When the Ti interstitial in alpha-GaN (charge +3, spin 1/2, about Cs symmetry, nucleus: Ga with 4 N at 1.83 to 2.21 Å, 1 Ti at 2.46 Å and 3 Ga at 2.63 to 2.72 Å, 2.46 Å from the atom with the most spin) is calculated with HSE06 hybrid DFT (remark: the isotropic part lacks core polarization), the smallest-magnitude principal value of the ⁶⁹Ga hyperfine tensor is -12.4 MHz, the intermediate-magnitude principal value of the ⁶⁹Ga hyperfine tensor is -46.8 MHz and the principal value of A(⁶⁹Ga) with the greatest magnitude is -49.3 MHz.
When Pt on Ga's site in InGaZnO4 in P2/m (Ga and Zn ordered in rows, charge +2, spin 1/2, about C1 symmetry, nucleus: Ga with 5 O at 1.85 to 2.17 Å, 3.45 Å from the atom with the most spin) is calculated with HSE06 hybrid DFT (remark: the isotropic part lacks core polarization), the smallest-magnitude principal value of the ⁶⁹Ga hyperfine tensor is 15.2 MHz, the intermediate-magnitude principal value of the ⁶⁹Ga hyperfine tensor is 15.4 MHz and the principal value of A(⁶⁹Ga) with the greatest magnitude is 36.6 MHz.
When a P-for-O substitution in beta-Ga$_{2}$O$_{3}$ in C2/m (charge +2, spin 1/2, on the O site with 3 Ga at a mean 1.91 Å, about C1 symmetry, nucleus: Ga with 3 O at 1.80 to 1.85 Å and 1 P at 2.24 Å, 2.24 Å from the atom with the most spin) is calculated with HSE06 hybrid DFT (remark: this charge is never the stable one; the isotropic part lacks core polarization), the smallest-magnitude principal value of the ⁶⁹Ga hyperfine tensor is -33.3 MHz, the intermediate-magnitude principal value of the ⁶⁹Ga hyperfine tensor is -41.1 MHz and the principal value of A(⁶⁹Ga) with the greatest magnitude is -43.5 MHz.